First-principles data

DFT-LDA gives ZrBeSi (P63/mmc) (-2% biaxial strain in the (11-20) plane) a lowest optical phonon frequency at Γ (imaginary shown as negative) of 194.7 cm⁻¹. GGA-PBEsol predicts that GeSi5N8 (R-3m) (-1% biaxial strain in the (0001) plane) has a lowest optical phonon frequency at Γ (imaginary shown as negative) of 224.8 cm⁻¹, a mean electronic dielectric constant ε_∞ of 5.493, an orientationally averaged refractive index in the long-wavelength limit of 2.344 and a n_e − n_o of 0.043. Stillinger-Weber (force field) gives Zn2STe (R3m) (+1.5% uniaxial strain along [0001]) a lowest optical phonon frequency at Γ (imaginary shown as negative) of 84.68 cm⁻¹. GFN1-xTB (tight binding) gives NbSi5C6 (P3m1, #156) a lowest optical phonon frequency at Γ (imaginary shown as negative) of 76.31 cm⁻¹. GGA-PBE predicts that ZnGeN2 (zinc germanium nitride) (R3m, #160) (at the lattice parameters of ZnSiN2) has a lowest optical phonon frequency at Γ (imaginary shown as negative) of 108.6 cm⁻¹. PBE+D3(BJ) predicts that Sb2SSeTe (R3m, #160) ((0001) in-plane biaxial strain of -2.25%) has a lowest optical phonon frequency at Γ (imaginary shown as negative) of 49.73 cm⁻¹. PET-OMat-S (machine-learned potential) gives alpha-cristobalite germanium dioxide (P41212, #92) a lowest optical phonon frequency at Γ (imaginary shown as negative) of 57.01 cm⁻¹. SevenNet-l3i5 (machine-learned potential) predicts that ordered Mn3Al0.5In0.5 (Pm-3, #200) has a lowest optical phonon frequency at Γ (imaginary shown as negative) of 104.9 cm⁻¹. PET-MAD-S 1.6 (machine-learned potential) predicts that Ba2Na2CS (P-6m2, #187) has a lowest optical phonon frequency at Γ (imaginary shown as negative) of -65.13 cm⁻¹. PET-MAD-S 1.6 (machine-learned potential) gives TaVO5 (I4mm, #107) a lowest optical phonon frequency at Γ (imaginary shown as negative) of -200.8 cm⁻¹. MACE-MPA-0 (machine-learned potential) gives Ca2ZrTiO6 (Pmm2) a lowest optical phonon frequency at Γ (imaginary shown as negative) of 73.62 cm⁻¹. r²SCAN gives AlB2-type HfB2 (P6/mmm) (-1.5% uniaxial strain along [0001]) a lowest optical phonon frequency at Γ (imaginary shown as negative) of 456.4 cm⁻¹. PET-OMat-S (machine-learned potential) gives Na4SrSe2I2 (P4/mmm, #123) a lowest optical phonon frequency at Γ (imaginary shown as negative) of -25.74 cm⁻¹. GGA-PBEsol gives hcp iron a lowest optical phonon frequency at Γ (imaginary shown as negative) of 245.5 cm⁻¹. GGA-PBEsol gives Al3As2Sb (Imm2) (+2.4% uniaxial strain along [100]) a lowest optical phonon frequency at Γ (imaginary shown as negative) of 73.13 cm⁻¹. PET-MAD-S 1.6 (machine-learned potential) predicts that ordered Si0.5Ge0.125Sn0.375 (R3m, #160) has a lowest optical phonon frequency at Γ (imaginary shown as negative) of 36.02 cm⁻¹. PET-OMAD-S (machine-learned potential) predicts that Na3PAs2Cl2 (Fmm2, #42) has a lowest optical phonon frequency at Γ (imaginary shown as negative) of -121.4 cm⁻¹. PET-MAD-S 1.6 (machine-learned potential) gives a sheet of PI3 (phosphorus triiodide) a lowest optical phonon frequency at Γ (imaginary shown as negative) of -113.8 cm⁻¹. GGA-PBEsol gives LiLuO2 (R-3m, #166) a lowest optical phonon frequency at Γ (imaginary shown as negative) of 115.1 cm⁻¹, a mean electronic dielectric constant ε_∞ of 4.047, an orientationally averaged refractive index in the long-wavelength limit of 2.012 and a n_e − n_o of -0.233. PET-MAD-S 1.6 (machine-learned potential) predicts that LaTiAl4 (P6/mmm, #191) has a lowest optical phonon frequency at Γ (imaginary shown as negative) of 103.5 cm⁻¹. SevenNet-l3i5 (machine-learned potential) gives AgMg2GaS4 (Pmn21) a lowest optical phonon frequency at Γ (imaginary shown as negative) of 39.76 cm⁻¹. MACE-MPA-0 (machine-learned potential) predicts that Ga3Al2NAs4 (R3m, #160) has a lowest optical phonon frequency at Γ (imaginary shown as negative) of 42.47 cm⁻¹. GFN1-xTB (tight binding) gives ordered InP0.5As0.5 (P-4m2, #115) a lowest optical phonon frequency at Γ (imaginary shown as negative) of 33.30 cm⁻¹. DFT-LDA gives Mn2PtNi (Pmmm, #47) (remark: doubtful) a lowest optical phonon frequency at Γ (imaginary shown as negative) of 122.4 cm⁻¹. GGA-PBE predicts that wurtzite GaN (P63mc) (+1.8% shear strain between [0001] and [11-20]) has a lowest optical phonon frequency at Γ (imaginary shown as negative) of 137.5 cm⁻¹, a mean electronic dielectric constant ε_∞ of 5.989 and an orientationally averaged refractive index in the long-wavelength limit of 2.447. As measured, unstrained GaN (wurtzite, P63mc) has an electronic permittivity of 5.4 and a refractive index of 2.5 (298 K, near band gap energy). PET-OMat-S (machine-learned potential) predicts that Na2FeCoAs2 (P-4m2) has a lowest optical phonon frequency at Γ (imaginary shown as negative) of 129.0 cm⁻¹. PET-OMAD-S (machine-learned potential) predicts that Ca2Hf2SiCl5 (Immm, #71) has a lowest optical phonon frequency at Γ (imaginary shown as negative) of 52.31 cm⁻¹. GGA-PBEsol predicts that Sn2HfTiO6 (I4mm, #107) (at the lattice parameters of Ge2HfTiO6) has a lowest optical phonon frequency at Γ (imaginary shown as negative) of -76.19 cm⁻¹. PET-OMat-S (machine-learned potential) predicts that MoSn3S8 (R-3m, #166) (remark: not the ground state) has a lowest optical phonon frequency at Γ (imaginary shown as negative) of 49.90 cm⁻¹. PET-OMat-S (machine-learned potential) predicts that CrTiN2 (P4/mmm, #123) has a lowest optical phonon frequency at Γ (imaginary shown as negative) of 82.70 cm⁻¹. MACE-MPA-0+D3(BJ) (machine-learned potential) gives ordered GaTe0.5Se0.5 (R3m, #160) ((0001) in-plane biaxial strain of -0.5%) a lowest optical phonon frequency at Γ (imaginary shown as negative) of 51.40 cm⁻¹. GGA-PBEsol predicts that ordered Sn0.5Si0.5C (P63mc, #186) has a lowest optical phonon frequency at Γ (imaginary shown as negative) of 81.15 cm⁻¹.